Computed values

Within mTASK, yttrium incorporated on the magnesium sublattice (Y_Mg) in chalcopyrite magnesium silicon diphosphide (1-in-10 replacement) (remark: doubtful) is found to have a net spin moment of the cell of 0.333 μB and a largest spin moment on one atom of 0.042 μB.

A neutral V vacancy in SrGeV2O8 (P-3) (36-atom cell) was studied in PBEsol, where its net spin moment of the cell equals 1 μB and its largest spin moment on one atom equals 0.283 μB.

A neutral Se vacancy (site 5 of 7) in Hf2Zr2SSe7 (P3m1) (48-atom cell) was studied in rVV10 (remark: doubtful: the moment doesn't fit the electron count, so bands are partly filled on this k-mesh), where its net spin moment of the cell equals 1.151 μB and its largest spin moment on one atom equals 0.132 μB.

Within r2SCAN, Cr substituting for Cu (site 1 of 2) in kesterite Cu2ZnSnSe4 (I-4) (1 in 8) is found to have a net spin moment of the cell of 4.927 μB and a largest spin moment on one atom of 4.023 μB.

Zirconium incorporated on the bismuth sublattice (Zr_Bi) (site 4 of 5) in Bi5SbTe9 (P3m1) (1-in-15 replacement) was studied in r2SCAN+D3(BJ)-ATM (remark: doubtful: the moment doesn't fit the electron count, so bands are partly filled on this k-mesh), where its net spin moment of the cell equals 0.869 μB and its largest spin moment on one atom equals 0.486 μB.

Within LDA, neutral boron on the sulfur site (B_S) (site 2 of 4) in CaB2S4 (Cc) (42-atom simulation cell) is found to have a net spin moment of the cell of 1 μB and a largest spin moment on one atom of 0.107 μB.

Within LDA, silver incorporated on the magnesium sublattice (Ag_Mg) in KMg4Sb3 (P4/mmm) (1-in-16 replacement) (remark: doubtful) is found to have a net spin moment of the cell of 0.152 μB and a largest spin moment on one atom of 0.055 μB.

A neutral oxygen vacancy defect (v_O) (3-fold site) in CuTi2O5 (C2/c) (32-atom simulation cell) was studied in PBEsol, where its net spin moment of the cell equals 0.001 μB and its largest spin moment on one atom equals 0.402 μB.